formula & case & functional & remark & shortest edge of the pseudocubic cell [Å] & middle edge of the pseudocubic cell [Å] & longest edge of the pseudocubic cell [Å] \\
\hline
strontium-doped ZrO$_{2}$, antipolar orthorhombic phase (Pbca), 3.12% of cation sites doped, 1.56% of oxygen sites vacant as compensation & epitaxially strained to the (001) plane of the polar phase at -1% biaxial strain, in its own lowest-energy orientation, single Zr$_{31}$SrO$_{63}$ SQS & LDA & not checked against measurements & 4.971 & 5.084 & 5.170 \\
antipolar orthorhombic (Pbca) ZrO2 with Gd on 6.25% of the cation sites and compensating vacancies on 1.56% of the O sites & clamped to the polar phase's (111) plane at +3% biaxial strain, in its own lowest orientation, one quasi-random Zr30Gd2O63 cell & GGA-PBEsol & not checked against measurements & 5.139 & 5.142 & 5.311 \\
Zn-doped m-Hf$_{0.5}$Zr$_{0.5}$O$_{2}$ (P21/c), 3.12 cat% Zn, with 1.56% compensating O vacancies & epitaxially strained to the (111) plane of the polar phase at -2% biaxial strain, in its own lowest-energy orientation, single Zr$_{16}$Hf$_{15}$ZnO$_{63}$ SQS & r2SCAN+rVV10 & not checked against measurements; the monoclinic phase is strongly distorted & 5.043 & 5.149 & 5.336 \\
Hf$_{0.5}$Zr$_{0.5}$O$_{2}$ with the tetragonal P42/nmc structure & epitaxially strained to the (011) plane of the polar phase at -1% biaxial strain, in its own lowest-energy orientation, single Hf$_{16}$Zr$_{16}$O$_{64}$ SQS & GGA-PBEsol & not checked against measurements & 5.044 & 5.044 & 5.190 \\
monoclinic HfO$_{2}$ (space group P21/c) with 6.25% Ce on the cation sublattice, the dopants stacked plane by plane in adjacent cation planes perpendicular to the c axis of the polar phase & no external stress, supercell composition Hf$_{30}$Ce$_{2}$O$_{64}$ & GGA-PBEsol & - & 5.125 & 5.199 & 5.298 \\
Al,Gd-codoped t-ZrO$_{2}$ (P42/nmc) with 6.25% Al and 6.25% Gd on the cation sublattice and 3.12% of O sites vacant for charge compensation & fully relaxed, single Zr$_{28}$Al$_{2}$Gd$_{2}$O$_{62}$ SQS & GGA-PBEsol & not checked against measurements & 5.069 & 5.108 & 5.119 \\
tetragonal (P42/nmc) Hf0.5Zr0.5O2 with Sc on 6.25% of the cation sites and compensating vacancies on 1.56% of the O sites & clamped to the polar phase's (111) plane at +3% biaxial strain, in its own lowest orientation, one quasi-random Hf15Zr15Sc2O63 cell & GGA-PBEsol & not checked against measurements; the tetragonal cell is distorted, and is tetragonal only on average & 5.088 & 5.130 & 5.215 \\
Cr-doped m-ZrO$_{2}$ (P21/c), 12.5 cat% Cr, with 3.12% compensating O vacancies & fully relaxed, single Zr$_{28}$Cr$_{4}$O$_{62}$ SQS & GGA-PBEsol & not checked against measurements & 5.075 & 5.190 & 5.230 \\
tin-doped Hf$_{0.5}$Zr$_{0.5}$O$_{2}$, monoclinic P21/c polymorph, 6.25% cation-site doping & epitaxially strained to the (111) plane of the polar phase at 0% biaxial strain, in its own lowest-energy orientation, single Hf$_{15}$Zr$_{15}$Sn$_{2}$O$_{64}$ SQS & GGA-PBEsol & not checked against measurements; the monoclinic phase is strongly distorted & 5.065 & 5.175 & 5.397 \\
Gd-doped m-ZrO$_{2}$ (P21/c), 12.5 cat% Gd, with 3.12% compensating O vacancies & fully relaxed, single Zr$_{28}$Gd$_{4}$O$_{62}$ SQS & LDA & not checked against measurements & 5.139 & 5.199 & 5.278 \\
antipolar Pbca HfO$_{2}$ co-doped with 3.12% La on the cation sublattice and 1.56% F on the anion sublattice & fully relaxed, single Hf$_{31}$LaO$_{63}$F SQS & r²SCAN & not checked against measurements & 5.032 & 5.087 & 5.244 \\
Mg/Nb co-doped tetragonal ZrO$_{2}$ (P42/nmc) with 3.12% Mg and 6.25% Nb on the cation sites & fully relaxed, single Zr$_{29}$Nb$_{2}$MgO$_{64}$ SQS & r²SCAN & not checked against measurements & 5.082 & 5.082 & 5.228 \\